Calculated properties

We ran r2SCAN+U on a CuCoO2(102) slab [P42/mmc] and found that its surface energy is 1.1 J/m2.
We ran PET-MAD, on structures that it relaxed and DFT didn't on a LaNiSi2(110) slab [Cmcm] (remark: on (110), C next to La, H to La and Si) and found that its energy of CH4's fragments side by side by a learned potential, which relaxed the structures is -0.14 eV.
When a rhombohedral LaOF(0001) slab is calculated with r2SCAN, the ionization energy is 6.0 eV.
When MgAu2SnO4 [C2/c] is calculated with r2SCAN, the volume is 13 Å³/atom.